Compound	Space group	Functional	Electron-phonon resistivity at 300 K [μΩ-cm]
MgTi2Mo	P4/mmm	DFT-PBEsol	53.2
HfPdCu	I4mm	DFT-PBEsol	18.2
La2RhNiB2N2	P-4m2	DFT-PBEsol	18.9
NiAgTe	F-43m	DFT-r2SCAN	21.1